DFT results

compound	space group	functional	shear modulus [GPa]	Young's modulus [GPa]
trigonal BaCdO₂	No. 152	r2SCAN+rVV10	14.8	41.7
hexagonal Y₃Au₂HgIn₃	No. 189	DFT-r2SCAN	42	109
PtTiS2	R-3m	DFT-r2SCAN	44	115
hexagonal CrN₂	No. 194	DFT-r2SCAN	249.8	604